DFT results

| crystal | symmetry | case | theory | remark | result |
|---|---|---|---|---|---|
| silicon (Si) | Fd-3m | substitutional S solute on the Si site at a coherent (111) twin boundary, q = 0 | r2SCAN (VASP) | - | relaxation volume at a bulk-like site far from the fault plane -1.0 Å^3 |
| 4H-silicon carbide | - | Ca_Si center, charge-state-specific ground-state geometry | DD-r2SCAN | the spin is unsure; not checked against measurements | relaxation volume of the defect with charge 0 13.5 Å^3; strain derivative of the formation energy in charge state 0 under tensile biaxial strain in the (001) plane -393 meV/%; formation energy change per unit tensile strain under [100] uniaxial stress, defect charge 0 -157 meV/% |
| monoclinic gallium oxide | - | Li_Ga-Li_Ga pair, charge-state-specific ground-state geometry | DFT (r2SCAN) | the pair may not be bound; not checked against measurements | trace of the relaxation volume tensor for q = -3, E_F at the VBM 5.4 Å^3; relaxation volume in charge state -3 with the Fermi level at the conduction band minimum -16.3 Å^3 |
| bixbyite scandium oxide | - | F_O-V_O pair, charge-state-specific ground-state geometry | hybrid DFT (HSE06) | not checked against measurements | relaxation volume of the defect with charge 0 2.7 Å^3 |